First-principles data

Compound & Symmetry & System & Method & Remark & Surface energy [J/m²] & measured \\
\hline
tetragonal hafnium oxide & - & (100) slab, film thickness 7.1 Å & MS2 & doubtful: it includes the strain energy of another functional's geometry & 1.17 & - \\
FeMoAs$_{2}$ & Pmn2$_{1}$, no. 31 & (100) slab, film thickness 8.4 Å & PET-OMat-S (machine-learned potential) & - & 1.35 & - \\
Hf$_{2}$Ti$_{2}$CN & Cmmm, no. 65 & (010) slab, film thickness 3.8 Å & PBE & - & 2.37 & - \\
NiCu$_{4}$ & C2/m, no. 12 & (100) slab, film thickness 10.7 Å & r2SCAN & doubtful: it includes the strain energy of another functional's geometry & 1.93 & - \\
WSiC2 & P3m1 & (11-20) surface, 7.7 Å film & LDA & doubtful: it includes the strain energy of another functional's geometry & 2.48 & - \\
MnP-type tungsten phosphide & - & (100) slab, film thickness 14.2 Å & PBE & - & 2.24 & - \\
niobium phosphide & I4$_{1}$md, no. 109 & (110) slab, film thickness 5.9 Å & r2SCAN & doubtful: it includes the strain energy of another functional's geometry & 2.21 & - \\
orthorhombic tridymite (silica) & C222$_{1}$, no. 20 & (110) slab, film thickness 13.0 Å & r2SCAN & doubtful: it includes the strain energy of another functional's geometry & 1.91 & SiO2 (phase not stated): mean surface energy = 0.3 J/m² \\
Ga$_{3}$PAs$_{2}$ & Imm2, no. 44 & (100) slab, film thickness 3.9 Å & PBEsol & - & 0.60 & - \\
MgCd4Se5 & I-4m2 & (100) surface, 4.3 Å film & PBE+D3(BJ) & doubtful: it includes the strain energy of another functional's geometry & 0.49 & - \\
niobium & - & (311) slab, film thickness 5.5 Å & PW91 & doubtful: it includes the strain energy of another functional's geometry & 2.44 & Nb (Im-3m): mean surface energy = 2.1 J/m² (high temperature, printed temperature unit doubtful) \\
zincblende aluminum phosphide & - & (110) slab, film thickness 17.4 Å & PET-OMAD-S (machine-learned potential) & - & 1.02 & - \\
ordered Ga$_{0.8}$Al$_{0.2}$P & Imm2, no. 44 & (100) slab, film thickness 3.9 Å & r²SCAN+D3(BJ) & - & 0.88 & - \\
HfZrO4 & Pmmn & (100) surface, 5.4 Å film & PET-OMat-S (machine-learned potential) & - & 1.68 & - \\
Fe2CoNi & P4/mmm & (110) surface, 8.1 Å film & BLYP & doubtful: it includes the strain energy of another functional's geometry & 1.44 & - \\
Au$_{4}$Cu & C2/m, no. 12 & (001) slab, film thickness 11.7 Å & EAM (force field) & - & 1.35 & Cu0.2Au0.8 (alloy): mean surface energy = 1.14 J/m² (1123 K) \\